With AM05, we obtain for Al₂TaTi₄W₃ [P4mm] (remark: doubtful: it includes the strain energy of another functional's geometry) a formation energy of -0.2 eV per atom.